formula & system & functional & remark & initial-state O 1s binding-energy shift (relative to its element's mean in the defect-free film) [eV] & initial-state O 1s binding-energy shift (relative to the same atom without the defect) [eV] \\
\hline
low-density non-crystalline InGaZnO$_4$ (mass density 4.75 g/cm³) & O atom (bonded to 2 In and 2 Zn; 3.16 Å from the defect) at interstitial H (charge -1; as a hydroxyl; nearest metals In at 2.5 Å, Zn at 2.6 Å, In at 2.8 Å, Zn at 2.8 Å and Zn at 2.8 Å) & r2SCAN & not checked against measurements; a learned potential made the glass; metals trap two of the electrons, and in HSE06 such forms are almost never as stable as charge +1; includes a lasting rearrangement of the glass; without the cell's charged background, about 0.2 eV higher per unit of positive charge; with the core hole its sign may differ & 0.12 & 0.03 \\
a-Ga$_2$O$_3$ & O atom (bonded to 3 Ga; 3.41 Å from the defect) at an O vacancy holding two H (charge +2; as one H on metal and a hydroxyl; the missing O was bonded to 3 Ga; nearest metals Ga at 1.8 Å, Ga at 1.8 Å, Ga at 2.6 Å, Ga at 3.1 Å and Ga at 3.5 Å) & r2SCAN & not checked against measurements; a learned potential made the glass; without the cell's charged background, about 0.2 eV higher per unit of positive charge; with the core hole its sign may differ & -0.20 & 0.38 \\
non-crystalline In–Ga–Zn oxide with [In]:[Ga]:[Zn] = 10:1:1 & O atom (bonded to 4 In; 3.03 Å from the defect) at interstitial H (charge -1; as a hydroxyl; nearest metals Zn at 2.3 Å, Ga at 2.4 Å, In at 2.6 Å, In at 2.6 Å and In at 2.9 Å) & r2SCAN & not checked against measurements; a learned potential made the glass; it may ionize in a larger cell; metals trap two of the electrons, and in HSE06 such forms are almost never as stable as charge +1; includes a lasting rearrangement of the glass; without the cell's charged background, about 0.2 eV higher per unit of positive charge; with the core hole its sign may differ & 0.32 & 0.26 \\
non-crystalline In–Ga–Zn oxide with [In]:[Ga]:[Zn] = 2:1:1 & O atom (bonded to 3 In and 1 Ga; 3.42 Å from the defect) at an O vacancy (charge 0; the missing O was bonded to 3 In; nearest metals In at 1.7 Å, In at 1.9 Å, In at 2.3 Å, In at 3.1 Å and Ga at 3.3 Å) & r2SCAN & not checked against measurements; a learned potential made the glass; with the core hole its sign may differ & -0.02 & -0.22 \\
non-crystalline In–Ga–Zn oxide with [In]:[Ga]:[Zn] = 5:1:3 & O atom (bonded to 1 In and 2 Zn; to 2 In and 2 Zn without the defect; 2.81 Å from the defect) at interstitial H (charge -1; as a hydroxyl; nearest metals Zn at 2.4 Å, Zn at 2.5 Å, In at 2.5 Å, In at 2.9 Å and In at 3.3 Å) & r2SCAN & not checked against measurements; a learned potential made the glass; it may ionize in a larger cell; metals trap two of the electrons, and in HSE06 such forms are almost never as stable as charge +1; includes a lasting rearrangement of the glass; without the cell's charged background, about 0.2 eV higher per unit of positive charge; with the core hole its sign may differ & -0.38 & -0.40 \\
non-crystalline In–Ga–Zn oxide with [In]:[Ga]:[Zn] = 4:1:1 & O atom (bonded to 3 In and 1 Zn; to 2 In and 1 Zn without the defect; 3.82 Å from the defect) at an O vacancy holding one H (charge -1; as H on metal; the missing O was bonded to 3 In and 1 Zn; nearest metals Zn at 1.6 Å, In at 2.1 Å, In at 2.2 Å, In at 3.6 Å and In at 3.7 Å) & r2SCAN & not checked against measurements; a learned potential made the glass; it may ionize in a larger cell; metals trap two of the electrons, and in HSE06 such forms are almost never as stable as charge +1; includes a lasting rearrangement of the glass; without the cell's charged background, about 0.2 eV higher per unit of positive charge; with the core hole its sign may differ & -0.24 & 0.21 \\
non-crystalline In–Ga–Zn oxide with [In]:[Ga]:[Zn] = 1:3:2 & O atom (neighbours Ga at 1.91 Å (which has 5 O), Zn at 1.94 Å (4 O), Zn at 2.07 Å (4 O), Zn at 2.22 Å (4 O); 3.93 Å from the defect) at an O vacancy (charge 0; the missing O was bonded to 3 In and 1 Ga; nearest metals Ga at 1.7 Å, In at 2.2 Å, In at 2.5 Å, In at 2.6 Å and Zn at 3.1 Å) & r2SCAN & not checked against measurements; a learned potential made the glass; with the core hole its sign may differ & 0.33 & 0.52 \\
non-crystalline In–Ga–Zn oxide with [In]:[Ga]:[Zn] = 2:2:1 & O atom (bonded to 1 In and 2 Ga; to 2 In and 2 Ga without the defect; 1.44 Å from the defect) at interstitial H (charge +1; as a hydroxyl; nearest metals Ga at 2.5 Å, Ga at 2.5 Å, In at 2.6 Å, Ga at 2.7 Å and In at 3.1 Å) & r2SCAN & not checked against measurements; a learned potential made the glass; without the cell's charged background, about 0.2 eV higher per unit of positive charge; with the core hole its sign may differ & -0.24 & 0.14 \\
amorphous In-Zn-O with In:Zn = 1:3 & O atom (bonded to 1 In and 3 Zn; 3.16 Å from the defect) at an O vacancy (charge 0; the missing O was bonded to 1 In and 3 Zn; nearest metals Zn at 1.8 Å, Zn at 1.8 Å, Zn at 1.8 Å, In at 2.2 Å and Zn at 3.1 Å) & r2SCAN & not checked against measurements; a learned potential made the glass; includes a lasting rearrangement of the glass; with the core hole its sign may differ & 0.12 & -0.03 \\
amorphous In-Zn-O with In:Zn = 1:2 & O atom (bonded to 3 In and 1 Zn; 3.14 Å from the defect) at an O vacancy (charge 0; the missing O was bonded to 4 In; nearest metals In at 1.7 Å, In at 1.8 Å, In at 2.5 Å, Zn at 2.9 Å and In at 2.9 Å) & r2SCAN & not checked against measurements; a learned potential made the glass; includes a lasting rearrangement of the glass; with the core hole its sign may differ & 0.15 & -0.03 \\
amorphous In-Ga-Zn oxide (In:Ga:Zn = 1:1:4) & O atom (bonded to 1 In and 3 Zn; 3.12 Å from the defect) at an O vacancy holding one H (charge -1; as H on metal; the missing O was bonded to 1 Ga and 2 Zn; nearest metals Zn at 1.6 Å, Zn at 1.7 Å, Zn at 2.1 Å, Zn at 2.2 Å and Zn at 3.3 Å) & r2SCAN & not checked against measurements; a learned potential made the glass; it may ionize in a larger cell; metals trap two of the electrons, and in HSE06 such forms are almost never as stable as charge +1; includes a lasting rearrangement of the glass; without the cell's charged background, about 0.2 eV higher per unit of positive charge; with the core hole its sign may differ & 0.18 & -0.03 \\
non-crystalline In–Ga–Zn oxide with [In]:[Ga]:[Zn] = 2:1:2 & O atom (neighbours Zn at 2.02 Å (which has 3 O), In at 2.19 Å (6 O), In at 2.22 Å (5 O), In at 2.24 Å (6 O); 3.19 Å from the defect) at interstitial H (charge -1; as H on metal; nearest metals Zn at 1.6 Å, Ga at 1.8 Å, In at 3.0 Å, Zn at 3.5 Å and In at 3.5 Å) & r2SCAN & not checked against measurements; a learned potential made the glass; usually not the lowest form at this charge; includes a lasting rearrangement of the glass; without the cell's charged background, about 0.2 eV higher per unit of positive charge; with the core hole its sign may differ & 0.27 & 0.27 \\
non-crystalline In–Ga–Zn oxide with [In]:[Ga]:[Zn] = 1:2:1 & O atom (bonded to 2 In and 1 Zn; 2.78 Å from the defect) at an O vacancy holding two H (charge 0; as two H on metals; the missing O was bonded to 1 Ga and 3 Zn; nearest metals Zn at 1.7 Å, Zn at 1.9 Å, Zn at 1.9 Å, Ga at 2.4 Å and In at 3.5 Å) & r2SCAN & not checked against measurements; a learned potential made the glass; includes a lasting rearrangement of the glass; with the core hole its sign may differ & -0.14 & -0.10 \\
amorphous In-Ga-O with In:Ga = 1:5 & O atom (bonded to 1 In and 2 Ga; 3.32 Å from the defect) at interstitial H (charge -1; as a hydroxyl; nearest metals Ga at 2.5 Å, In at 2.6 Å, Ga at 2.7 Å, Ga at 3.0 Å and Ga at 3.1 Å) & r2SCAN & not checked against measurements; a learned potential made the glass; metals trap two of the electrons, and in HSE06 such forms are almost never as stable as charge +1; without the cell's charged background, about 0.2 eV higher per unit of positive charge; with the core hole its sign may differ & -0.42 & -0.06 \\